DFT results

Task: estimate the r²SCAN result for monazite PrPO4.
Answer: mean Bader atomic volume of praseodymium 16.4 Å^3, mean Bader atomic volume of phosphorus 2.7 Å^3 and mean Bader atomic volume of oxygen 14.0 Å^3

Task: estimate the r²SCAN result for monoclinic BeKP [C2/m].
Answer: mean Bader atomic volume of potassium 22.1 Å^3, mean Bader atomic volume of beryllium 2.7 Å^3 and mean Bader atomic volume of phosphorus 43.2 Å^3

Task: estimate the r²SCAN result for monoclinic Bi2CeLi3S6 [C2/m].
Answer: mean Bader atomic volume of lithium 4.1 Å^3, mean Bader atomic volume of cerium 20.1 Å^3, mean Bader atomic volume of bismuth 21.3 Å^3 and mean Bader atomic volume of sulfur 31.4 Å^3

Task: estimate the r²SCAN result for triclinic Zn13Ni2 [P-1].
Answer: mean Bader atomic volume of nickel 13.5 Å^3 and mean Bader atomic volume of zinc 13.8 Å^3

Task: estimate the r²SCAN result for triclinic VAg2BaSeS3 [P1].
Answer: mean Bader atomic volume of silver 21.3 Å^3, mean Bader atomic volume of barium 26.9 Å^3, mean Bader atomic volume of vanadium 10.6 Å^3, mean Bader atomic volume of selenium 31.2 Å^3 and mean Bader atomic volume of sulfur 27.9 Å^3

Task: estimate the r2SCAN+U result for trigonal SnCrLiF6 [P312].
Answer: mean Bader atomic volume of lithium 2.9 Å^3, mean Bader atomic volume of chromium 7.5 Å^3, mean Bader atomic volume of tin 19.9 Å^3 and mean Bader atomic volume of fluorine 14.8 Å^3

Task: estimate the r²SCAN result for orthorhombic Ir3Rh2Nb3 [Pmmm].
Answer: mean Bader atomic volume of niobium 12.5 Å^3, mean Bader atomic volume of rhodium 15.8 Å^3 and mean Bader atomic volume of iridium 17.7 Å^3

Task: estimate the r2SCAN+rVV10 result for monoclinic C14H11NO [P2_1].
Answer: mean Bader atomic volume of carbon 10.9 Å^3, mean Bader atomic volume of hydrogen 6.4 Å^3, mean Bader atomic volume of oxygen 17.2 Å^3 and mean Bader atomic volume of nitrogen 17.1 Å^3